formula	system	theory	remark	result
CH$_{2}$OH coadsorbed with acac on Rh(111) (acac preadsorbed at 1.9 nm⁻²)	1.57 nm² cell, acac: acetylacetonate	RPBE//rev-vdW-DF2	the same calculation in rev-vdW-DF2 missed its lab check on clean surfaces	ΔE$_{f}$ (vs. CH$_{4}$(g), H$_{2}$O(g), H$_{2}$(g)) 1.92 eV
SiH$_{3}$ coadsorbed with acac on Ru(10$\bar{1}$5) (acac preadsorbed at 1.8 nm⁻²)	1.69 nm² cell, acac: acetylacetonate	rev-vdW-DF2	this method missed its lab check on clean surfaces	formation energy (reference species: SiH$_{4}$(g), H$_{2}$(g)) -2.83 eV
(CH$_{3}$)$_{3}$CN-precovered Mo(110) (2.9 (CH$_{3}$)$_{3}$CN per nm²) with adsorbed OH	cell cross-section 1.75 nm^2	RPBE//rev-vdW-DF2	the same calculation in rev-vdW-DF2 missed its lab check on clean surfaces	formation energy (reference species: H$_{2}$O(g), H$_{2}$(g)) -0.65 eV
HCO adsorbed on Ir(211) precovered with 12.8 F per nm²	1.09 nm² cell	optB88-vdW//rev-vdW-DF2	the same calculation in rev-vdW-DF2 missed its lab check on clean surfaces; the layer rearranges into a higher form than its reference, and a lower one may exist	ΔE$_{f}$ (vs. CH$_{4}$(g), H$_{2}$O(g), H$_{2}$(g)) 1.80 eV; ΔΔE_ads vs. clean surface (positive = weaker binding) 1.19 eV